Computed values

Compound; System; Method; Remark; Result
H in the Cu matrix (T = 850 K); -; r2SCAN; -; "free energy of solute segregation to grain boundaries -0.201 eV; strongest segregation energy -0.298 eV; solute-induced volume change ΔV per solute atom 2.887 Å^3"
Ni5Ga3 on ZnO(0001); -; r2SCAN with HSE06 band edges; this method failed its lab check; "electron injection barrier 0.69 eV; hole injection barrier 1.81 eV"
interface of CdS0.625Te0.375 with Zn0.0625Mg0.9375Se0.5Te0.5 on a (110) GaSb substrate; -; HSE06 + spin-orbit coupling; -; "conduction band offset (Zn0.0625Mg0.9375Se0.5Te0.5 relative to CdS0.625Te0.375) 1.215 eV; valence band offset (CdS0.625Te0.375 relative to Zn0.0625Mg0.9375Se0.5Te0.5) 0.356 eV; calculated band gap E_g of CdS0.625Te0.375 1.285 eV; calculated band gap E_g of Zn0.0625Mg0.9375Se0.5Te0.5 2.857 eV"
R-3m YOF(0001) on Fm-3m Ir(100); -; r2SCAN+rVV10; this method missed its lab check; clamped-ion relative permittivity of the film in the thickness direction 3.11
P substituting for Si at the interface between Ti3SiC2(0001) and 4H-SiC(0001); 2D concentration of 3.05×10¹⁴ atoms per cm²; HSE06; "carriers limit the shift; an idealized interface; the same calculation in r2SCAN failed its lab check on Si and Ge"; ΔSBH for electrons (doped − undoped) -0.66 eV
Fm-3m ThGe(100) on Pca21 HfO2(100); -; r2SCAN+rVV10; -; "smallest cross-interface atomic separation 2.20 angstrom; interfacial dipole -0.33 eV"
B_Ge or B_Si at the SiO2/Si0.75Ge0.25(001) interface; 2D concentration of 1.66×10¹⁴ atoms per cm²; HSE06; "includes band bending; an idealized interface; this method failed its lab check"; electron potential energy step due to the dopant, SiO2 side minus Si0.75Ge0.25 side 0.48 eV
cubic InSb(110)/orthorhombic MgB7(011) heterointerface; -; r2SCAN+rVV10 with HSE06 band edges; -; "valence band offset (InSb relative to MgB7) 0.53 eV; conduction band offset (InSb relative to MgB7) -1.54 eV"
GdSi/InAlP2(001) contact; -; r2SCAN; -; interface energy -0.43 J/m^2
monoclinic Ca3WO6(010) grown on cubic TlBr(110); -; r2SCAN+rVV10; -; "work of separation (WoS) 0.92 J/m^2; smallest cross-interface atomic separation 2.52 angstrom; interfacial dipole 0.38 eV"
monoclinic Pd7Se2(100) on top of hexagonal Li3P(0001); -; r2SCAN+rVV10 with HSE06 band edges; this method failed a lab check: a barrier's change between two metals on one substrate; "electron injection barrier 0.68 eV; hole injection barrier 0.61 eV"
Ni3Si/Si(110) contact, with Sc segregation; -; r2SCAN; -; interface energy 0.04 J/m^2
tetragonal MgF2(110) grown on tetragonal TiAl(001); -; r2SCAN+rVV10; this method missed its lab check; "static dielectric constant κ of the film's parent bulk crystal perpendicular to the interface 5.29; optical permittivity ε_opt of the film material (bulk crystal, along the film normal) 1.96"
PbI2/MgAl2Se4 vdW heterojunction; -; r2SCAN+rVV10; -; "binding energy E_b 9.58 meV/Å^2; interfacial distance 3.722 angstrom; interfacial dipole 0.008 eV"
Cr3Si/BeTe(001) contact; -; r2SCAN with HSE06 band edges; "this method failed a lab check: a barrier's change between two contacts on one III–V crystal; this method failed a lab check: a barrier's change between two nitrides or other such compounds on Si or Ge"; "electron injection barrier 2.30 eV; hole injection barrier 0.10 eV"
tetragonal TiAl(110) grown on cubic Rb3AuO(100); -; r2SCAN+rVV10; -; interfacial dipole 2.68 eV